Simulation summary

Task: estimate the DD-r²SCAN + one-dimensional multiphonon theory with HSE06 coupling result for a Ta substitutional on Ga (TaGa) in zinc-blende gallium monoarsenide (overall spin moment 1 μB when the defect charge is +1, 2 μB when it is 0) (remark: from an extrapolated curve; other routes probably dominate; such values missed their lab check badly, and real capture can be far faster).
Answer: direct multiphonon capture cross-section at 300 K (hole capture at charge 0) 1.1e-22 cm²

Task: estimate the rev-vdW-DF2 result for HfBr2* dissociation to HfBr* + Br* on the HfN(100) surface exposing both Hf and N.
Answer: Hf-Br distance in the transition state (breaking bond) 4.15 Å, magnitude of the transition state's imaginary frequency (rigid slab) 26 cm-1, net Bader charge on the adsorbate in the transition state -0.62 e and zero-point correction to the forward barrier -0.01 eV

Q: What does r²SCAN+rVV10 give for a Ga atom (in C4H10Ga; bonded to 2 C, and to N and Ti of the surface) of the adsorbed product of the step GaEt3 → GaEt2* + Et* on clean TiN(100) (areal coverage of 0.86 per square nanometer) (remark: the product may have lower forms)?
A: The shortest bond length Ga-C is 2.02 Å, the longest bond length Ga-C is 2.03 Å, the bond length Ga-N (to the surface) is 2.17 Å, the bond length Ga-Ti (to the surface) is 2.59 Å and the height above the adsorbate-free surface's top heavy atom is 2.1 Å.

Q: What does r²SCAN give for the Sc–N complex (ScHf–NO) in ordered Hf0.5Zr0.5O2 (space group Pc, monoclinic) (polar orthorhombic phase, Hf and Zr in alternate (001) planes, charge +2, at a 3-fold site of O, C1 symmetry, atom: the defect's N, with 2 O, 1 Sc and 1 Hf as neighbours)?
A: The on-site force constant (stiffest axis, with all other atoms held) is 32.1 eV/Å², the on-site force constant (middle axis, with all other atoms held) is 16.3 eV/Å² and the on-site force constant (softest axis, with all other atoms held) is 15.0 eV/Å².

Q: What does r²SCAN on HSE06 geometries give for the P–Mn complex (PN–MnGa) in wurtzite gallium mononitride (charge +1, spin 3/2, about Cs symmetry, nucleus: P with 1 Mn at 2.21 Å and 3 Ga at 2.25 to 2.26 Å, part of the defect, 2.21 Å from the atom with the most spin)?
A: The net spin on the atom (in its Voronoi cell) is -0.106 electrons.

Q: What does PBEsol (partly with r²SCAN force constants) + T-matrix and Boltzmann transport give for a Re substitutional on Si (ReSi) in 3C-carborundum (1 × 10^20 defects per cm^3, each with charge +1 and 2 unpaired electrons, no phonon scattering by free carriers) (remark: the same calculation in r2SCAN missed its lab check on dopants that give free carriers; the defect's scattering is probably a little low; leaves out scattering by the defect's spin or reorientation)?
A: The lattice thermal conductivity at 300 K (with only the defect's force-constant change) is 321 W/(m K).

Q: What does HSE06 give for an As vacancy near the pseudomorphic In0.5Al0.5As/In0.5Ga0.5As(001) interface (in the In0.5Al0.5As, 5.1 Å away from interface 1, site bonded to 2 aluminum and 2 indium atoms) (remark: one site in one model)?
A: The net spin moment (charge state +1) is 0.00 μB and the shortest distance across the vacancy, In-In (charge state +1) is 3.08 Å.

Task: estimate the HSE06 result for a Pb substitutional on Zn (PbZn) in zinc-blende ZnS (overall spin moment 0 μB when the defect charge is +2, 1 μB when it is +1).
Answer: transition level above valence band (+2/+1) 0.66 eV and transition level below conduction band (+2/+1) 2.72 eV

Q: What does DD-r²SCAN give for an Ir substitutional on Ti (IrTi) in rutile titanium(IV) oxide (space group P4_2/mnm, tetragonal) (overall spin moment 0 μB when the defect charge is -1, 1 μB when it is -2) (remark: depends on the cell's size; from an extrapolated curve; such barriers missed their lab check, and real ones can be far lower)?
A: The classical capture barrier from the configuration-coordinate curves (electron capture at charge -1) is 0.03 eV and the Marcus capture barrier (electron capture at charge -1) is 0.04 eV.

Q: What does r²SCAN+rVV10 give for the band of the symmetric C-H stretch of CH3 bonded to Ga (one mode per cell) at the reacting site after the step AlMe2* → AlMe* + Me* (earlier: AlMe3 monomer dissociates at its bond to Me) on bare a-InGaZnO4 (1.2 nm² supercell) (remark: one small patch, and a learned potential made the glass; the product may have lower forms)?
A: The mean length of the stretching bonds is 1.092 Å and the Cartesian force constant between the bond's two atoms (along the bond) is 30.6 eV/Å².

Q: What does r²SCAN give for Zn and Hf co-doped wurtzite GaN (8.33% and 8.33% of cation sites, respectively) ((0001) film, -2% biaxial strain, Ga40Zn4Hf4N48 SQS cell, homogeneous polarization switching via the h-BN-like structure) (remark: not checked against measurements)?
A: The switching barrier is 543.9 meV per formula unit, the energy of the reversed state relative to the start, with the dopants left in place is 2.5 meV per formula unit and the spontaneous polarization (half the charge switched along c) is 136.0 μC/cm².

Task: estimate the binary-encounter-Bethe (BEB) theory on G0W0 levels//ωB97X-D3(BJ) result for gaseous Co(CF3)(CO)4 (name: tetracarbonyl(trifluoromethyl)cobalt) (remark: not checked against measurements).
Answer: total electron-impact ionization cross section at 10 eV 0.110 Å², total electron-impact ionization cross section at 12 eV 0.482 Å², total electron-impact ionization cross section at 15 eV 1.16 Å², total electron-impact ionization cross section at 20 eV 3.86 Å², total electron-impact ionization cross section at 30 eV 10.0 Å² and total electron-impact ionization cross section at 50 eV 16.5 Å²

Task: estimate the LAK on r²SCAN geometries result for a Ga atom (bonded to 4 O; 3.24 Å from the defect) at an O vacancy holding two H (charge 0; as two H on metals; the missing O was bonded to 2 Ga and 1 Zn; nearest metals Ga at 1.8 Å, Ga at 2.1 Å, Zn at 2.1 Å, Ga at 3.5 Å and Zn at 3.7 Å) in gallium zinc oxide (amorphous, 1 Ga per 1 Zn) (remark: such values missed their lab check; a learned potential made the glass).
Answer: quadrupole coupling C_Q of ⁷¹Ga -15.4 MHz

Task: estimate the r²SCAN+rVV10 result for a freestanding (011)-oriented ZrO2 thin film 8 cation layers thick, cut from the ferroelectric orthorhombic Pca2_1 phase (P ∥ c, 1 × (O → NH) per face, 38 Å² cell) (remark: not checked against measurements; it may have no barrier to the lower form; only metastable).
Answer: mean bond length of N bound to 4 cations (inside the film) 2.14 Å and mean Bader charge of N bound to 4 cations (inside the film) -1.67 e

Q: What does r²SCAN give for an O atom (bonded to 1 Ga and 3 Zn; 3.99 Å from the defect) at an O vacancy (charge 0; the missing O was bonded to 3 Ga; nearest metals Ga at 1.4 Å, Ga at 1.7 Å, Ga at 2.4 Å, Zn at 3.4 Å and Zn at 3.7 Å) in gallium zinc oxide (amorphous, 1 Ga per 2 Zn) (remark: not checked against measurements; a learned potential made the glass; includes a lasting rearrangement of the glass; with the core hole its sign may differ)?
A: The initial-state O 1s binding-energy shift (relative to its element's mean in the defect-free film) is 0.10 eV and the initial-state O 1s binding-energy shift (relative to the same atom without the defect) is -0.22 eV.

Q: What does LAK on r²SCAN geometries give for a Ga atom (bonded to 4 O; 2.90 Å from the defect) at interstitial H (charge -1; as H on metal; nearest metals Ga at 1.6 Å, Ga at 2.9 Å, In at 2.9 Å, In at 3.0 Å and Ga at 3.2 Å) in indium gallium oxide (amorphous, 3 In per 1 Ga) (remark: such values missed their lab check; a learned potential made the glass; usually not the lowest form at this charge)?
A: The quadrupole coupling C_Q of ⁷¹Ga is 15.6 MHz.

Q: What does RPBE give for common salt (space group Fm-3m, cubic) (under uniaxial tension along [110], all other stress components relaxed) (remark: past the first instability in r2SCAN)?
A: The true tensile stress (at 25% tensile strain) is 3.50 GPa, the true tensile stress (at 27.5% tensile strain) is 3.49 GPa, the true tensile stress (at 30% tensile strain) is 3.43 GPa and the true tensile stress (at 32.5% tensile strain) is 3.37 GPa.

Task: estimate the rev-vdW-DF2 result for the surface step Ni(CO)4(ads) → Ni(CO)3(ads) + CO(ads) on Al/Ni-terminated NiAl(110) with a preadsorbed H coverage of 10.7 nm⁻² (0.94 nm² surface supercell) (remark: this method missed its lab check on clean surfaces' barriers; the layer rearranges into a higher form than its reference, and a lower one may exist; the saddle has no imaginary mode on a rigid slab).
Answer: activation barrier from the adsorbed reactant 0.55 eV

Q: What does PBEsol with a finer k-mesh on r²SCAN+rVV10 geometries give for a shorted capacitor of wurtzite Al0.67Sc0.33N (0001) between Ti-ended TiN(111) electrodes (8 cation planes thick, ordered alloy with zigzag chains of the rarer cation, rock-salt TiN strained to fit the film, abrupt single-domain model, with Ta in place of the metal of the electrode's first plane at its top interface) (remark: not checked against measurements; the electrode is strained by up to 5.6%; an electrode reconstructed)?
A: The energy difference between the polarities (polarized up minus down) is -0.78 J/m².

Task: estimate the ωB97M-V/SMD//B3LYP-D4 result for H3PO4-induced splitting of Si(OSiH3)(OH)F-OSiH3 (SiO2 model cluster) at its Si–O bond with H3O⁺ as co-reactant under aqueous conditions (extra explicit H2O: 3, etchant: 1 mol/L, preassociated, mechanism: associative) (remark: this method missed its lab check).
Answer: Gibbs energy barrier at 25 °C (largest rise from the reactants or any minimum reached first) 69.1 kJ/mol and log10 of the Eyring rate per bond in s⁻¹ (25 °C, 1 mol/L of preassociated etchant) 0.7

Task: estimate the r²SCAN on r²SCAN+rVV10 geometries result for a C atom (in C8H13Pt; bonded to 3 C and Pt) of the adsorbed product of the step Pt(MeCp)Me3 → Pt(MeCp)Me2* + Me* on bare Rh(111) surface (areal coverage of 1.01 per square nanometer) (remark: the product may have lower forms; a charge-transfer final state, so the main line may lie higher).
Answer: Bader charge of C (with the core hole, counting its charge) -1.20 e, local spin moment of C (with the core hole) 0.00 μB and adsorbate's gain of Bader electrons with the core hole (which overstates the charge transfer) 0.89

Task: estimate the r²SCAN+rVV10 on r²SCAN geometries result for an extra Ni atom in amorphous Y2Si2O7 (charge +1, Fermi level at mid-gap, mean over cells' lowest sites) (remark: not checked against measurements; a learned potential made the glass).
Answer: solution energy (against bulk Ni) 1.31 eV and solution energy (against a free Ni atom) -3.54 eV

Q: What does r²SCAN on r²SCAN+rVV10 geometries give for MoS2 (2H polytype, P63/mmc) containing 5.8×10²⁰ Br atoms per cm³ on 1.56% of its S lattice sites (bulk layered crystal, periodic neutral dopants, undoped r2SCAN+rVV10 lattice, site symmetry m, no SOC) (remark: not checked against measurements; another form is close in energy, and other methods may prefer it)?
A: The energy of the conduction valley at K relative to the band edge (undoped host) is 0.064 eV and the change on doping in the energy of the conduction valley at K relative to the band edge is 0.030 eV.

Task: estimate the r²SCAN+rVV10 result for the reaction Ge-Se + H2O → Ge-OH + H-Se of one molecule with one Ge-Se bond in a-GeSe2 (at one typical 2.39 Å bond of the attacked GeSe4 unit, leaving Se shared by 2 Ge with a bond angle of 78°, molecule adjacent prior to reaction) (remark: a learned potential made the glass).
Answer: Bader charge of the attacked Ge 0.98 e, Bader charge of the leaving Se -0.52 e, Bader charge of the molecule's O -1.23 e and Bader charge of the transferred H 0.60 e

Task: estimate the r²SCAN result for the C-H pair (C off-centre on a vacant Ni site and interstitial H) in NiSi (space group Pnma) (MnP type structure, 96-site supercell, 1.08 Å apart, sharing 3 host neighbours, C beside 3 Si and 1 Ni, H beside 6 Si) (remark: not checked against measurements; may include binding to the vacancy beside C; the interaction reaches far, so further shells and periodic images may matter).
Answer: binding energy (positive if they attract) 0.934 eV

Q: What does rev-vdW-DF2//r²SCAN+rVV10 give for the reaction SiH2* → SiH* + H* (decomposition of an adsorbed fragment; the group's H moves to a surface Si atom that is bonded to its site) bridging neighbouring atoms of two dimers in one row (Si and Si) on otherwise clean Si(001)-2×1 with an in-plane strain of +3.0% (surface cell area 2.51 nm²) (remark: r2SCAN+rVV10 missed its lab check on barriers; a bare dimer is flat rather than buckled in some state; a state with two lone dangling bonds may have a lower, spin-polarized form; its electronic state is in doubt; on this stretched face a flat dimer may be lower; the reference surface isn't in its lowest form)?
A: The activation barrier (largest rise from a minimum to a saddle) is 0.74 eV.

Task: estimate the ωB97M-V/SMD//B3LYP-D4 result for the first intermediate in the aqueous cleavage of the B-O bond of BF2-OSi(OH)3 (a cluster model of borosilicate glass) by OH⁻ with N(CH3)4⁺ (3 further explicit waters, etchant at 1 mol/L, its parts already together, associative path; at this point: adduct).
Answer: B-O Wiberg bond order (bond to the leaving group) 0.81, intrinsic atomic orbital charge on the central B 0.98 e and intrinsic atomic orbital charge on the leaving O -0.92 e

Q: What does r²SCAN give for Au on Ru's site in amorphous Ru80P20 (mean over sites) (remark: not checked against measurements; a learned potential made the glass)?
A: The substitution energy (against bulk Au and bulk Ru) is 0.85 eV.

Task: estimate the PBEsol on rescaled r²SCAN geometries result for Br bound to the W vacancy in tungsten mononitride (space group Pm-3m, cubic) (Br environment: 3 W + 7 N, off-lattice host N) (remark: not checked against measurements; the lowest interstitial has a host atom off its site, which may take a high barrier to reach; in the undisturbed crystal it would dissolve less, bind to vacancies much more strongly and perhaps move faster; the small cell strains the interstitial, raising its energy).
Answer: binding energy of interstitial Br to the vacancy (positive if they attract, without zero-point energy) 4.48 eV and binding energy of interstitial Br to the vacancy (positive if they attract, with zero-point energy from r2SCAN) 4.48 eV

Task: estimate the PBEsol result for P substituting for Si at the coincidence interface of tetragonal WSi2(110) with Ta-terminated WC-type TaN(0001) (one solute atom per 0.71 nm², matched at 4:9 surface cells, rotated by 0.2°, TaN strained by 3.1% and 2.3%) (remark: the same calculation in r2SCAN missed its lab check; an idealized interface, with no sites tried inside the TaN; the conductor would break within itself first).
Answer: Rice-Wang change in the work of separation per solute atom (negative if embrittling) (solute on the TaN fracture surface) -0.86 eV

Q: What does rev-vdW-DF2 give for dissociation of adsorbed Si3H8 into SiH3SiHSiH3* and H* on Si-terminated MoSi2(112) (tetragonal phase) bearing 1.8 C6H6 per nm² (1.65 nm² surface supercell) (remark: this method missed its lab check on clean surfaces' barriers; an adsorbed state may be short-lived)?
A: The reverse activation barrier from the separately adsorbed products is 1.41 eV.

Q: What does r²SCAN give for Mn substituting for Co at the Σ9 (221)[1-10] symmetric tilt grain boundary in fluorite CoSi2 (2.36 solute atoms per nm²) (remark: a lower, rearranged form isn't counted)?
A: The shortest Mn-Si distance is 2.32 Å, the shortest Mn-Co distance is 2.66 Å, the Bader charge of the Mn solute is 0.05 e and the expansion normal to the boundary, relative to the clean one is 0.03 Å.